Calculated properties

PBE0-D3(BJ) predicts that the gas-phase reaction Mn(EtCp)2 + NH3 → Mn(EtCp)(NH2) + EtCpH (remark: not checked against measurements; the functionals disagree widely; a ground state's spin is unsure; the products need a change of spin; the barrier from the reactants' complex may be much higher) has an activation enthalpy at 298 K (one step, from separated reactants) of 176.1 kJ/mol and an activation entropy at 298 K and 1 bar (one step, from separated reactants) of -143 J/(mol K).

PBE0-D3(BJ) gives the gas-phase reaction Al(nBu)Cl2 → AlHCl2 + C4H8 (C4H8: 1-butene) (remark: the same calculation in ωB97M-V missed its lab check; the saddle lies below the separated products) an activation enthalpy at 298 K (one step) of 132.6 kJ/mol and an activation entropy at 298 K and 1 bar (one step) of -6 J/(mol K).

CCSD(T)//ωB97X-D3(BJ) predicts that the gas-phase addition reaction of OsO₄ with Si₂H₆ giving OsO₂(SiH₃O)₂ (remark: not checked against measurements; its basis overbinds saddles with such heavy atoms, so the barrier is probably too low) has an activation enthalpy at 298 K (from separated reactants, singlet path) of 68.4 kJ/mol.

ωB97M-V//PBE0-D3(BJ) predicts that the gas-phase reaction ZrCl3(NHMe) → ZrHCl3 + HN=CH2 (remark: not checked against measurements; the saddle lies below the separated products) has an activation enthalpy at 298 K (one step) of 180.6 kJ/mol, a Gibbs energy of activation at 298 K and 1 bar (one step) of 184 kJ/mol, a Gibbs energy of activation at 500 K and 1 bar (one step) of 185 kJ/mol and a Gibbs energy of activation at 700 K and 1 bar (one step) of 187 kJ/mol.

r2SCAN-D4//ωB97X-D3(BJ) predicts that the homogeneous gas-phase protolytic reaction between HfF₄ and HCl producing HfClF₃ and HF (remark: the same calculation in ωB97M-V missed its lab check on activation energies; the saddle lies below the separated products) has an activation enthalpy at 298 K (from separated reactants, singlet path) of -4.0 kJ/mol.

ωB97M-V//ωB97X-D3(BJ) predicts that the gas-phase reaction MoCl5 + cyclo[NHSiH2NHSiH2] → Mo(NHSiH2NHSiH2Cl)Cl4 (second reactant: a molecular model of a silazane ring of two Si; surface modeled: silicon nitride) (remark: not checked against measurements; a structure keeps a stray imaginary mode) has an activation enthalpy at 298 K (from separated reactants, doublet path) of -54.5 kJ/mol.

PBE0-D3(BJ)//ωB97M-V predicts that the gas-phase reaction NbEt5 → NbHEt4 + C2H4 (remark: not checked against measurements) has an activation enthalpy at 298 K (one step) of 111.2 kJ/mol.

r2SCAN-D4//PBE0-D3(BJ) gives the gas-phase reaction Mn(MeCp)(CO)3 + HF → MnF(CO)3 + MeCpH (remark: not checked against measurements; the saddle lies below the separated products; the barrier from the reactants' complex may be much higher) an activation enthalpy at 298 K (one step, from separated reactants) of 136.7 kJ/mol.

CCSD(T)//PBE0-D3(BJ) gives the gas-phase reaction WMe6 + NH3 → WMe5(NH2) + CH4 (remark: not checked against measurements; the barrier from the reactants' complex may be much higher) an activation enthalpy at 298 K (one step, from separated reactants) of 59.6 kJ/mol.

ωB97M(2)//PBE0-D3(BJ) gives the gas-phase reaction BEtCl2 → BHCl2 + C2H4 (remark: the same calculation in ωB97M-V missed its lab check) an activation enthalpy at 298 K (one step) of 186.1 kJ/mol.

ωB97M-V//PBE0-D3(BJ) gives the gas-phase reaction Ti(OEt)4 + H2O → Ti(OH)(OEt)3 + EtOH (remark: not checked against measurements; the barrier from the reactants' complex may be much higher) an activation enthalpy at 298 K (one step, from separated reactants) of 8.7 kJ/mol, a Gibbs energy of activation at 298 K and 1 bar (one step, from separated reactants) of 61 kJ/mol, a Gibbs energy of activation at 500 K and 1 bar (one step, from separated reactants) of 96 kJ/mol and a Gibbs energy of activation at 700 K and 1 bar (one step, from separated reactants) of 129 kJ/mol.

r2SCAN-D4//ωB97X-D3(BJ) gives the gas-phase reaction Al(CH3)3 + SiF(OSiH3)3 → Al(CH3)2F + Si(CH3)(OSiH3)3 (second reactant: a molecular model of a fluoride; surface modeled: silica) (remark: not checked against measurements) an activation enthalpy at 298 K (from separated reactants, singlet path) of 33.7 kJ/mol.

r2SCAN-D4//ωB97X-D3(BJ) gives the gas-phase abstraction Ru(EtCp)(dmpd) + H → Ru(CH3C(CH2)CHC(CH2)CH2)(EtCp) + H2 (dmpd: 2,4-dimethylpentadienyl) (remark: the same calculation in ωB97M-V missed its lab check on activation energies) an activation enthalpy at 298 K (from separated reactants, doublet path) of -5.6 kJ/mol.

ωB97M-V//PBE0-D3(BJ) gives the gas-phase reaction SiH3(NEtMe) → SiH2 + HNEtMe (remark: not checked against measurements) an activation enthalpy at 298 K (one step) of 274.0 kJ/mol, a Gibbs energy of activation at 298 K and 1 bar (one step) of 276 kJ/mol, a Gibbs energy of activation at 500 K and 1 bar (one step) of 276 kJ/mol and a Gibbs energy of activation at 700 K and 1 bar (one step) of 277 kJ/mol.

ωB97M(2)//PBE0-D3(BJ) gives the gas-phase reaction Sr(NEt2)2 → SrH(NEt2) + EtN=CHMe (remark: not checked against measurements; the saddle lies below the separated products) an activation enthalpy at 298 K (one step) of 87.2 kJ/mol.

ωB97M-V//PBE0-D3(BJ) gives the gas-phase reaction PH2(OiPr) → PH2(OH) + propene (remark: not checked against measurements) an activation enthalpy at 298 K (one step) of 245.3 kJ/mol, a Gibbs energy of activation at 298 K and 1 bar (one step) of 242 kJ/mol, a Gibbs energy of activation at 500 K and 1 bar (one step) of 240 kJ/mol and a Gibbs energy of activation at 700 K and 1 bar (one step) of 237 kJ/mol.